DFT results

Formula  Case  Method  Remark  Result
CH3NH* on Si-terminated CoSi2(111)  -  rev-vdW-DF2  -  closest N(ads)–Si(surf) contact 1.80 angstrom; closest N(ads)–Co(surf) contact 2.09 angstrom; C–H bond distance in the adsorbate 1.10 angstrom; C–N bond distance in the adsorbate 1.47 angstrom; N–H bond distance in the adsorbate 1.03 angstrom
SiOCH(CH2N(CH3)2)(CH3) adsorbed on Ni/Si-terminated NiSi(111) precovered with 7.8 O per nm²  1.16 nm² cell  rev-vdW-DF2  the surface itself rearranges; the layer rearranges into a lower form than its reference; the search may have missed a lower arrangement of the layer  closest N(ads)–Si(surf) contact 2.13 angstrom; closest Si(ads)–Ni(surf) contact 2.29 angstrom; shortest bond from adsorbate Si to surface Si 2.30 angstrom; C–C bond length in the adsorbate 1.52 angstrom; largest C-N bond length inside the adsorbate 1.50 angstrom; C–O bond distance in the adsorbate 1.43 angstrom
NMe3 adsorbed on bare Si(100), with buckled dimers (p(2×2))  coverage 0.85 per nm², intact  r2SCAN+rVV10  -  shortest bond length between an N atom of the adsorbate and an Si atom of the surface 1.98 angstrom; largest adsorption-induced change in C-N bond length 0.039 angstrom; largest adsorption-induced change in C-H bond length -0.014 angstrom
SiBr2N(CH3)2 on Si-terminated tetragonal MoSi2(112)  -  rev-vdW-DF2  -  closest N(ads)–Si(surf) contact 1.95 angstrom; closest Si(ads)–Mo(surf) contact 2.49 angstrom; shortest bond from adsorbate Si to surface Si 2.64 angstrom; C–N bond distance in the adsorbate 1.49 angstrom; N–Si bond distance in the adsorbate 1.93 angstrom; largest Si-Br bond length inside the adsorbate 2.34 angstrom